First-principles data

| crystal | method | remark | 300 K Fermi level [eV] | acceptor ionization energy EA [eV] |
|---|---|---|---|---|
| ZnO grown in a hydrogen ambient (10^−1 bar, 800 °C, anion share 0) with Li at a doping level of 10^18.6 cm⁻³ and given a post-growth anneal at 750 °C | VASP (PBEsol with hybrid band edges) | hydrogen from H2 or its compound with the anion, whichever gives it the lower chemical potential | 3.01 | 0.400 |
| GeO2, doped with 10^15 cm⁻³ In, grown at 1050 °C with anion share 1 and 10^0 bar of hydrogen, annealed at 750 °C | Our DFT code (r2SCAN) | hydrogen from H2 or its compound with the anion, whichever gives it the lower chemical potential | 0.275 | 0.112 |